Computed values

Gd2Bi4O8ICl (I4/mmm, tetragonal) was studied in MACE-MPA-0 (machine-learned potential), where its volume equals 18.5 Å3/atom. VPt2Se6 (C2/m, monoclinic) was studied in PBE+D3(BJ), where its net spin moment equals 0.16 μB/atom. Within LAK, marcasite-type FeP2(010) (Pnnm, orthorhombic) (14.0 Å thick film) (remark: doubtful) is found to have a CBM depth below vacuum of 5.09 eV. Neutral interstitial magnesium in SrMgSe2 (R-3m, rhombohedral) (in-plane biaxial strain of -1.5%, (0001) orientation (pseudocubic {111}), 28-atom simulation cell) was studied in DFT-PBEsol (remark: doubtful), where its cell spin magnetic moment equals 0.500 Bohr magnetons and its max. atomic spin moment ms equals 0.061 Bohr magnetons. The (100) surface of Ru2PSb (Pmn21) (6.3 Å film) was studied in DFT-r2SCAN (remark: doubtful: it includes the strain energy of another functional's geometry), where its surface energy γ equals 1.24 J/m^2. Within DFT (LDA), Bi4SeS4Te (Cm, monoclinic) is found to have a conduction-band effective mass of 0.17 m_e. Within DFT-PBEsol, W3Re(010) (Immm, orthorhombic) (6.6 Å thick film) is found to have a calculated band gap of 0.00 eV. Experiment gives bulk W3Re (A15, Pm-3n) a band gap of 0 eV (a metal, no gap). Ag3Cd (P63/mmc, hexagonal) was studied in DFT-r2SCAN, where its a-axis length equals 5.859 angstrom and its c lattice constant equals 4.834 angstrom. Within DFT-r2SCAN, KHgAs(11-20) (P63/mmc, hexagonal) (6.8 Å thick film) is found to have a CBM depth below vacuum of 3.58 eV. Within DFT-HSE06, a 2D form of Sn4SSe7 (remark: doubtful) is found to have an E_vac − E_VBM of 6.64 eV. B19 WIr(100) (6.7 Å thick film) was studied in PET-MAD-S 1.6 (machine-learned potential), where its surface energy γ equals 2.98 J/m^2. Nitrogen at the selenium position (next to 3 In) in InGaSeTe (P3m1, trigonal) (sublattice concentration 1/8) was studied in MACE-MPA-0+D3(BJ) (machine-learned potential), where its substitution energy E_sub equals 2.37 eV.